| Formula | Space group | Method | Remark | Result |
|---|---|---|---|---|
| Al1 As1 Se1 Zn1 | No. 160 | ensemble Monte Carlo (on r2SCAN's valleys corrected by HSE06) | - | fall of the electrons' velocity between the field of its maximum and twice that field 23 %; maximum drift velocity of electrons 1.51 10⁷ cm/s; field at which electrons reach 90% of their maximum velocity 16 kV/cm; electron mobility along the field by Monte Carlo 1300 cm²/(V s); field at the electrons' peak velocity 22 kV/cm; mean energy of electrons at 100 kV/cm 0.442 eV |
| Co1 Nd5 Te2 | No. 55 | r²SCAN | 4f moments left out | largest atomic moment 1.13 μB; magnetisation 0.00 T; size of the spin polarisation at Fermi level 0.00 %; lead of parallel spins over the best other order -10 meV per magnetic atom |